Computed values

Task: estimate the r2SCAN result for a Si dangling bond (backed by three Si, a centre of the Pb family) near the interface of SiO2 on Si0.75Ge0.25(110) strained to Si (0.9 Å into the Si0.75Ge0.25 from interface 1, total charge 0, reaction: Si-H + H2O → Si-OH + H2) (remark: one path at one site in one model; not checked against measurements).
Answer: energy barrier from the initial state to the transition state 1.52 eV, reverse activation energy 1.89 eV and ΔE = E_final − E_initial -0.37 eV

Task: estimate the r²SCAN-D4/SMD//B3LYP-D4 result for aqueous-phase scission of the indium–nitrogen bond in InF₂(H₂O)-NHIn(OH)₂(H₂O) (a molecular model for InN) by H₃PO₄ (3 further explicit waters, etchant at 1 mol/L, a path on which the metal first binds the new group) (remark: this method missed its lab check; includes the metal's uptake of water; the metal may hold too few waters; forms with a further bridge, which can be much lower, were left out).
Answer: Gibbs free energy of the reactant complex relative to the separated reactants at 25 °C -105.1 kJ mol⁻¹, G_rel of the 1st TS (forming In–O bond, 25 °C, zero at separated reactants) -90.2 kJ mol⁻¹, Gibbs energy with respect to the infinitely separated reactants of the intermediate with the bond intact and a new group other than water coordinated to the metal at 25 °C -119.1 kJ mol⁻¹, free energy of the second transition state (In–N bond breaking and hydrogen transfer) with respect to the isolated reactants at 25 °C -41.5 kJ mol⁻¹ and G_rel of the product complex (25 °C, reference: infinitely separated reactants) -142.8 kJ mol⁻¹

Q: What does HISS give for a C dangling bond (backed by three C) with added H near the interface of SiO2 on diamond(111) (0.9 Å into the diamond from interface 2) (remark: one site in one model; shallow levels aren't counted; a lower structure may be missing)?
A: The stable charge across the gap of diamond is 0.00 e.

Q: What does RPBE on r²SCAN geometries give for Os impurity in ZrB₂ (P6/mmm, #191) (rich limits set by the pure elements or spontaneous vacancies, ignoring other compounds) (remark: the same calculation in r2SCAN missed its lab check; may not be converged with the cell's size; this route is in doubt)?
A: The activation energy for Zr-vacancy-mediated diffusion at equilibrium under Zr-rich conditions, referenced to the most stable site is 9.46 eV and the Q (V_Zr mechanism, equilibrium, B-rich, from the most stable site) is 6.27 eV.

Task: estimate the HSE06 result for a defect pair of scandium on the silicon site and vanadium on the silicon site in 4H-SiC (P6₃mc, #186) (on the quasi-cubic site of Si and the quasi-cubic site of Si, net spin 1 μB at charge -1 and 2 μB at charge -2) (remark: the pair isn't bound at some charges; such values missed their lab check).
Answer: relaxation energy in charge state -1, from the equilibrium geometry of charge state -2 0.42 eV, Huang–Rhys factor S for relaxation in charge state -1 from the geometry of charge state -2 5.2, ħω_eff, charge state q = -1, along the -1/-2 configuration coordinate 73 meV, relaxation energy in charge state -2, from the equilibrium geometry of charge state -1 0.40 eV, Huang–Rhys factor S for relaxation in charge state -2 from the geometry of charge state -1 5.3 and ħω_eff, charge state q = -2, along the -1/-2 configuration coordinate 69 meV

Task: estimate the DD-r²SCAN result for palladium on the aluminum site (PdAl) in wurtzite AlN (P6₃mc, #186) (net spin 2 μB at charge -1 and 1 μB at charge -2) (remark: such values missed their lab check).
Answer: Eem for electron capture at q = -1 (vertical, if radiative) 1.93 eV, vertical electron photoionization energy of the defect in charge state -2 3.28 eV, vertical luminescence energy for valence-band hole capture, initial defect charge -2 3.37 eV and optical ionization energy (vertical) for hole detrapping from charge -1 4.72 eV

Q: What does rev-vdW-DF2//r²SCAN+rVV10 give for the reaction HF(g) → HF(surface, split or whole) on initially bare Si(111), with adatoms and rest atoms (2×2), after adsorbing 5.9 HF per nm² (1.53 nm² cell) (remark: r2SCAN+rVV10 missed its lab check on metals; a rebuilt layer, which a real surface needn't reach)?
A: The cumulative average reaction energy up to this coverage, starting from zero is -2.55 eV and the average ΔE of reaction over the coverage range from 3.9 per nm² to the present coverage is -2.41 eV.

Task: estimate the RPBE on rescaled r²SCAN geometries result for oxygen at an interstitial site (Oᵢ) in TaSi₂ (P6₂22, #180) (under 1 bar of O2, if no compound forms) (remark: not checked against measurements).
Answer: log₁₀ ceq (dissolved O atoms per host atom, T = 100 °C) -10.5, log₁₀ ceq (dissolved O atoms per host atom, T = 400 °C) -7.8 and log₁₀ ceq (dissolved O atoms per host atom, T = 800 °C) -6.5

Q: What does LAK on r²SCAN geometries give for an O atom (bonded to 3 Ga at 1.83 to 1.92 Å) in amorphous indium gallium oxide with an atomic In:Ga ratio of 1:2 (defect-free, quenched sample 5) (remark: such values missed their lab check; a learned potential made the glass)?
A: The ¹⁷O quadrupole coupling constant (C_Q) is 4.67 MHz.

Task: estimate the HISS result for W_Zn defect near the interface between amorphous HfO₂ and the amorphous InGaZn₄O₇ beneath it (0.3 Å into the amorphous HfO2 from interface 1) (remark: one site in one model; shallow levels aren't counted; includes a wider rearrangement of the stack).
Answer: stable charge state q at EF = EV (amorphous InGaZn₄O₇) 4 e and q(EF = E_CBM), a-InGaZn₄O₇ 3 e

Task: estimate the RPBE result for MoSi₂ (P6₂22, #180) (C40 structure, in tension along [0001], other stresses relaxed) (remark: the same calculation in r2SCAN missed its lab check; treated as a metal, though r2SCAN gives it a small gap; in r2SCAN an instability sets in before the peak).
Answer: theoretical tensile strength, taken at the first true-stress peak 33.4 GPa

Task: estimate the HSE06-D3(BJ)//r²SCAN+rVV10 result for the reaction O-Sn(tBu)(NMe2)2* + NH3 → O-Sn(tBu)(NH2)(NMe2)* + HNMe2 (co-reactant's ligand exchange; following O-H* + Sn(tBu)(NMe2)3 → O-Sn(tBu)(NMe2)2* + HNMe2; the grafted Sn is bonded to one O of the surface) on α-cristobalite SiO2(101) with 4.9 single silanols per nm² (1.63 nm² cell) (remark: r2SCAN+rVV10 missed its lab check on barriers; a lower path may exist).
Answer: activation energy from the adsorbed state 0.99 eV, E(TS) − E(separated reactants) 0.32 eV and reverse barrier from the adsorbed products 0.79 eV

Q: What does r²SCAN+rVV10 give for the reaction Ge-O + HCl → Ge-Cl + H-O of one molecule with one Ge-O bond in non-crystalline GeO₂ (at one 1.75 Å bond picked for a low transition state, with the attacked Ge bonded to 4 O, and the leaving O to 2 Ge at an angle of 119° to the bond) (remark: this method missed its lab check on reaction energies; a learned potential made the glass)?
A: The net reaction energy E_rxn (reference: molecule in vacuum and empty glass matrix, negative values favorable) is -0.45 eV.

Q: What does RPBE//r²SCAN+rVV10 give for the reaction AlMe2* → AlMe* + Me* (further dissociation; following AlMe3 → AlMe2* + Me*; the grafted Al is bonded to three Cu of the surface) on unpassivated Cu(111) surface (0.88 nm² cell) (remark: not checked against measurements)?
A: The ΔrE is 0.49 eV.

Task: estimate the PBEsol on r²SCAN geometries result for Sb impurity in TiC (Fm3̄m, #225) (rich limits set by the pure elements or spontaneous vacancies, ignoring other compounds) (remark: the same calculation in r2SCAN missed its lab check).
Answer: Q (V_C mechanism, equilibrium, Ti-rich, from the most stable site) 2.73 eV and activation energy for C-vacancy-mediated diffusion at equilibrium under C-rich conditions, referenced to the most stable site 4.60 eV

Task: estimate the r²SCAN ΔSCF on r²SCAN+rVV10 geometries result for a C atom (in C11H19O2; bonded to O and 2 C; one of 2 alike) of reacted 2,2,6,6-tetramethyl-3,5-heptanedione (enol) (split into C11H19O2 (on Hf) and H (on O)) on hydroxylated (1̄11) surface of monoclinic HfO₂ with 2.3 terminal and 2.3 bridging OH groups per nm² (coverage 0.57 per nm²) (remark: its lab check passed, but had no case like this; other products may be lower).
Answer: C 1s BE (vs. E_vac of the adsorbate-free surface, one-point calibration to experiment) 291.91 eV